Computed values

With PBEsol on r2SCAN+rVV10 geometries, we obtain for halite-structure MgO with 4 Y and 2 vacancies on the Mg sublattice per 16 formula units (lowest-energy configuration found, zero stress, space group C2, pseudocubic axes with a ≤ b ≤ c) (remark: not checked against measurements) a mean Born dynamical charge of oxygen in the a direction of -2.19 e, a mean O BEC along b of -2.19 e and a ⟨Z*cc⟩ of O of -2.19 e.